Calculated properties

According to r²SCAN, BaSeF$_6$ (space group R$\bar{3}$m, #166) (remark: has imaginary modes) has an optical dielectric constant of 2.72, a n of 1.65, a birefringence δ of 0.057, a reflectance in the transparent region below the gap of 0.060, an electronic dipole polarizability of 10.3 Å³ per formula unit and a maximum polar-mode LO frequency ω$_{LO}$ of 530 cm^-1.